Within SevenNet-l3i5+D3(BJ) (machine-learned potential), the β-silicon nitride(0001) surface (d_slab = 7.3 Å) is found to have an E_surf of 3.11 J m⁻². In experiments on Si3N4 (phase not stated), the mean surface energy is 1.8 J/m² (powder, clean, not oxidised).
Within PBEsol+D3(BJ), ordered Hg0.25Zn0.75S in Cm, #8 (remark: doubtful: it includes the strain energy of another functional's geometry) is found to have a ΔEf of -0.68 eV/atom.
Within r²SCAN, substitutional Si on the Ga site in FeGa in Pm-3m, #221 (on 1 of 16 sublattice sites) is found to have a density of states within about 0.4 eV of the Fermi energy of 0.881 states/eV per atom, a DOS spin polarization near EF of -65.30 %, a total magnetization of the cell of 33.78 Bohr magnetons and a largest atomic spin magnetic moment of 2.400 Bohr magnetons.
Within MS2, ZnCdNi4O8 in I-4m2, #119 is found to have a total magnetic moment per atom of 0.29 Bohr magnetons per atom.
Within r²SCAN, CsBi2 in Fd-3m (remark: doubtful) is found to have a density of states within about 0.4 eV of the Fermi energy of 0.428 states/eV per atom.
Within PBEsol, the (110) surface of SnSi3 in C2/m (11.6 Å film, hydrogen-capped) is found to have a theoretical bandgap of 1.06 eV.
A sheet of Sn3SSe5 in P31m, #157 (2 ML) was studied in r2SCAN+D3(BJ), where its cleavage energy Ecl equals 0.30 J m⁻².
Zn5Ga in P-6m2, #187 was studied in PBEsol, where its unit cell dimension a equals 2.679 Å and its c-axis lattice parameter equals 14.21 Å.